Calculated properties

| Crystal | Symmetry | Theory | Result |
|---|---|---|---|
| F11 Pd2 Sr1 | I4/mcm | r²SCAN | states at the Fermi level per eV per atom of its element (Sr 4d) 0.021; states at the Fermi level per eV per atom of its element (Pd 4d) 1.78; states at the Fermi level per eV per atom of its element (F 2p) 0.56 |
| Cs3Pu3SbS8 | R-3m | r²SCAN+rVV10 | states at the Fermi level per eV per atom of its element (Pu 6d) 0.035; states at the Fermi level per eV per atom of its element (Pu 5f) 2.92; states at the Fermi level per eV per atom of its element (Sb 5s) 0.014; states at the Fermi level per eV per atom of its element (Sb 5p) 0.004; states at the Fermi level per eV per atom of its element (S 3p) 0.037 |
| Ag4 Ca1 Y3 | P4/mmm | r²SCAN | states at the Fermi level per eV per atom of its element (Ca 3d) 0.42; states at the Fermi level per eV per atom of its element (Y 4d) 0.97; states at the Fermi level per eV per atom of its element (Ag 4d) 0.058 |
| Mg2Pt3Ge2 | R3m | r²SCAN | states at the Fermi level per eV per atom of its element (Pt 5d) 0.59; states at the Fermi level per eV per atom of its element (Ge 4s) 0.23; states at the Fermi level per eV per atom of its element (Ge 4p) 0.65 |
| Ba1 La1 Se2 | R3̄m | r²SCAN+rVV10 | states at the Fermi level per eV per atom of its element (Ba 5d) 0.51; states at the Fermi level per eV per atom of its element (La 5d) 0.89; states at the Fermi level per eV per atom of its element (La 4f) 0.16; states at the Fermi level per eV per atom of its element (Se 4p) 0.053 |
| VCoNi6 | Amm2 | r²SCAN | states at the Fermi level per eV per atom of its element (V 3d) 0.71; states at the Fermi level per eV per atom of its element (Co 3d) 0.76; states at the Fermi level per eV per atom of its element (Ni 3d) 0.85 |
| La2Rh3IrSi4 | P-4m2 | r²SCAN | states at the Fermi level per eV per atom of its element (La 5d) 0.74; states at the Fermi level per eV per atom of its element (La 4f) 0.088; states at the Fermi level per eV per atom of its element (Rh 4d) 0.41; states at the Fermi level per eV per atom of its element (Ir 5d) 0.32; states at the Fermi level per eV per atom of its element (Si 3p) 0.26 |
| Co6 Ga5 Zr1 | Cmmm | r²SCAN | states at the Fermi level per eV per atom of its element (Zr 4d) 0.21; states at the Fermi level per eV per atom of its element (Co 3d) 0.38; states at the Fermi level per eV per atom of its element (Ga 4s) 0.018; states at the Fermi level per eV per atom of its element (Ga 4p) 0.13 |